First-principles data

According to r2SCAN+U, Cu5O2(PO4)2 (P-1) has a largest atomic moment of 0.70 μB, a magnetisation of 0.00 T and a lead of parallel spins over the best other order of -15.8 meV per magnetic atom.